According to PET-OMAD-S (machine-learned potential), InBPSb (space group R3m) has a Hill shear modulus of 42.61 GPa, a Young's modulus E in the Hill approximation of 107.2 GPa, an elastic stiffness coefficient c11 of 134.4 GPa, an elastic stiffness coefficient c12 of 39.33 GPa, an elastic stiffness coefficient c13 of 37.66 GPa and an elastic stiffness coefficient c33 of 171.0 GPa.
According to MEAM (force field), palladium has a Hill shear modulus of 49.76 GPa, a Young's modulus E in the Hill approximation of 137.6 GPa, an elastic stiffness coefficient c11 of 234.7 GPa, an elastic stiffness coefficient c12 of 176.8 GPa and an elastic stiffness coefficient c44 of 71.52 GPa. Experiment gives it a shear modulus of 48 GPa (fcc, 293 K), a Young's modulus of 112 GPa, a C11 of 227.1 GPa (single crystal, 300 K), a C12 of 176 GPa (cubic, single crystal, 298 K, adiabatic) and a C44 of 71.37 GPa (single crystal, 293 K, ultrasonic).
According to rigid-ion Morse (force field), Ba₄O₅Sr (space group I4/mmm) has a Hill shear modulus of 30.66 GPa, a Young's modulus E in the Hill approximation of 78.48 GPa, an elastic stiffness coefficient c11 of 97.84 GPa, an elastic stiffness coefficient c12 of 60.81 GPa, an elastic stiffness coefficient c13 of 18.79 GPa and an elastic stiffness coefficient c33 of 142.6 GPa.
At the PET-OMat-S (machine-learned potential) level, YSc3GaN5 (space group R3m) shows a Hill shear modulus of 89.42 GPa, a Young's modulus E in the Hill approximation of 230.7 GPa, an elastic stiffness coefficient c11 of 346.6 GPa, an elastic stiffness coefficient c12 of 120.2 GPa, an elastic stiffness coefficient c13 of 83.52 GPa and an elastic stiffness coefficient c33 of 379.1 GPa.